Calculated properties

Crystal	Symmetry	Case	Method	Remark	Result
the gas-phase dissociative electron attachment e⁻ + SiMe2(OMe)2 → SiMe2(OMe)⁻ + OCH3	-	-	PBE0-D3(BJ)//ωB97X-D3(BJ)	not checked against measurements	thermochemical threshold energy at 0 K 4.05 eV
amorphous oxide with a metal composition of In:Ga:Zn = 2:1:1	-	Ga atom (bonded to 4 O at 1.81 to 1.88 Å), quenched structure 6, no defects	r2SCAN with semicore states	such values missed their lab check; a learned potential made the glass	quadrupole coupling C_Q of ⁷¹Ga 13.0 MHz
Ni3Si	Pm-3m	substitutional O (O_Si) in the off-centre configuration	PBEsol	not checked against measurements	formation energy relative to that of O's most stable site (extreme Ni-rich limit, where a native defect costs no energy) 0.00 eV; formation energy relative to that of O's most stable site (extreme Si-rich limit, where a native defect costs no energy) 1.97 eV; formation energy relative to that of O's most stable site (chemical potentials midway between their two extremes) 0.86 eV
bare Ru(0001)	-	reaction Ru(dmbd)(CO)3 → Ru(dmbd)(CO)2* + CO* (Ru(dmbd)(CO)3 = tricarbonyl(2,3-dimethylbutadiene)ruthenium) at a full inhibitor layer of (dimethylamino)trimethylsilane (bound by SiMe3(NMe2) → SiC5H14N* + ½ H2; 1.9 per nm²), 1.57 nm² cell, gas at 10 Pa	transition-state theory on r2SCAN+rVV10	not checked against measurements; from a constrained structure, not a true saddle; the inhibitors move aside, over an unknown barrier; the rate leaves out the wait in a deeper state, so may be far too fast; the top may be a constrained point on the way into the layer; with estimated vibrations	log10 of the prefactor of the reaction from the adsorbed state in s⁻¹ (250 °C) 12.1; log10 of the rate constant of the reaction from the adsorbed state in s⁻¹ (250 °C) -0.2
H at an O vacancy site in amorphous In Ga oxide with In and Ga in the atomic ratio 1:5	-	mean across sites, E_F at CBM, reservoirs ½O2 and ½H2	DD-PBE0	a learned potential made the glass; not checked against measurements; some of its traps are shallow in r2SCAN, and may ionise in a larger cell	formation energy (charge -1) 4.11 eV
NiAl	Pm-3m	Pd_Ni	r2SCAN	not checked against measurements	solution energy (against bulk Pd and bulk Ni) -0.19 eV
Y3ReB7	Cmcm	r2SCAN structure, axes a < c < b	PBEsol	-	mean Fermi velocity 2.37 ×10⁵ m/s
monoclinic (P21/c) Hf0.5Zr0.5O2 with Sc on 6.25% of the cation sites and compensating vacancies on 1.56% of the O sites	-	stress-free, one quasi-random Hf15Zr15Sc2O63 cell	r2SCAN+rVV10	not checked against measurements	Hill bulk modulus 191 GPa; Hill shear modulus 96 GPa
low-density non-crystalline InGaZnO4 (mass density 4.75 g/cm³)	-	O atom (bonded to 2 Ga and 1 Zn; 3.48 Å from the defect) at interstitial H (charge -1; as a hydroxyl; nearest metals Zn at 2.3 Å, In at 2.6 Å, In at 2.7 Å, In at 2.8 Å and Ga at 2.9 Å)	r2SCAN	not checked against measurements; a learned potential made the glass; metals trap two of the electrons, and in HSE06 such forms are almost never as stable as charge +1; includes a lasting rearrangement of the glass; without the cell's charged background, about 0.2 eV higher per unit of positive charge; with the core hole its sign may differ	initial-state O 1s binding-energy shift (relative to its element's mean in the defect-free film) 0.28 eV; initial-state O 1s binding-energy shift (relative to the same atom without the defect) 0.05 eV
substrate-free ZrO2 film with a thickness of 3 cation layers, cut parallel to the (010) plane of the polar Pca21 crystal	-	polar axis: c, adsorbates: none	r2SCAN+rVV10	not checked against measurements; it may have no barrier to the lower form; only metastable; the k-mesh can miss a band edge	electron affinity (from the bulk band edge, face with the higher vacuum level) 3.41 eV; electron affinity (from the bulk band edge, face with the lower vacuum level) 3.09 eV
α-AlF3(01-12) plus one AlF3 unit	-	reaction Al(CH3)2* + F* + CH4(g) → Al(CH3)3* + HF(g) at the added Al atom (originally bonded to 5 F), A = 1.92 nm² per surface cell	rev-vdW-DF2//r2SCAN+rVV10	not checked against measurements; a state may be metastable	reaction energy of the ligand's uptake 2.85 eV
Al2NiSc	Cmcm	-	PBEsol	not checked against measurements	Fermi surface area summed over both spins 19.4 Å⁻²; mean Fermi velocity 4.93 ×10⁵ m/s; density of states at the Fermi level 0.441 states/(eV atom)
CpH adsorbed on Mo/N-terminated β-Mo2N(001)	-	-	RPBE//rev-vdW-DF2	the same calculation in rev-vdW-DF2 missed its lab check	adsorption energy (negative if bound) -1.18 eV; formation energy (against CH4(g) and H2(g)) 5.32 eV
a-Ta2O5 (4.7 OH/nm²)	-	reaction O-H* + MoOCl4 → O-MoCl4(OH)*, slab cell with a surface area of 1.27 nm²	rev-vdW-DF2//r2SCAN+rVV10	r2SCAN+rVV10 missed its lab check on barriers; includes a surface proton's move; one patch of a glass that a learned potential made; the slab has a lower form	activation barrier (from the adsorbed state) 0.74 eV
ZnSe	F-43m	cleavage on the (110) plane, cut between atomic planes 2.00 Å apart, with Zn and Se outermost on both sides	r2SCAN	-	traction (at a rigid opening of 0.15 Å) 6.26 GPa; traction (at a rigid opening of 0.3 Å) 9.50 GPa; traction (at a rigid opening of 0.45 Å) 11.0 GPa; traction (at a rigid opening of 0.6 Å) 11.2 GPa; traction (at a rigid opening of 0.8 Å) 10.3 GPa; traction (at a rigid opening of 1.05 Å) 8.29 GPa
aqueous conversion of [Co(CH2N5)(OH)(H2O)3] (trigonal bipyramidal, quartet, ligand bound by 1 ring N) to [Co(CH2N5)(OH)(H2O)2] (tetrahedral, quartet, ligand bound by 1 ring N)	-	balanced by liquid water; ligand, in any protonation state: 5-aminotetrazolate	ωB97M-V/SMD//B3LYP-D4 with no outer waters	not checked against measurements	standard Gibbs energy change at 25 °C 1.9 kJ/mol